First-principles data

DFT-LDA predicts that CdIn4Sb4Se (No. 160) (remark: doubtful: it includes the strain energy of another functional's geometry) has a ΔEf of -0.15 eV/atom.
mBEEF predicts that VCu2 (No. 63) (remark: doubtful: it includes the strain energy of another functional's geometry) has a ΔEf of 0.13 eV/atom.
revTPSS gives WNi4 (I4/m) (remark: doubtful: it includes the strain energy of another functional's geometry) a ΔEf of -0.10 eV/atom.
DFT (PBEsol) gives Mn3PO7 (No. 160) a ΔEf of -1.80 eV/atom.
r²SCAN+D3(BJ) gives Hf3VS8 (R-3m) a ΔEf of -1.65 eV/atom.
DFT (r2SCAN) predicts that BaNbP2O8 (P-3m1) has a ΔEf of -2.82 eV/atom.
r²SCAN+D3(BJ) gives Ca6SbP5 (No. 157) (remark: doubtful: it includes the strain energy of another functional's geometry) a ΔEf of -1.23 eV/atom.
DFT-LDA predicts that La2PdAl (No. 123) (remark: doubtful: it includes the strain energy of another functional's geometry) has a ΔEf of -0.44 eV/atom.
PET-OMat-S (machine-learned potential) gives Mo3S3Se2Te (No. 8) (remark: doubtful: it includes the strain energy of another functional's geometry) a ΔEf of -0.70 eV/atom.
DFT (r2SCAN) gives VCrP (No. 162) a ΔEf of -0.18 eV/atom.
DFT (PBEsol) predicts that LaTaP2 (R-3m) has a ΔEf of -1.10 eV/atom.
OFR2 predicts that ZrRhPdCo (No. 47) has a ΔEf of -0.53 eV/atom.
PET-OMAD-S (machine-learned potential) gives ordered Mg0.4Cd0.6S (No. 119) a ΔEf of -0.95 eV/atom.
DFT (PBEsol) gives ordered InP0.4As0.6 (No. 119) a ΔEf of -0.19 eV/atom.
PET-OMAD-S (machine-learned potential) predicts that Zr5TaSi4 (No. 83) has a ΔEf of -0.93 eV/atom.
DFT-LDA gives Pt4AuNi5 (P4/mmm) (remark: doubtful) a ΔEf of -0.04 eV/atom.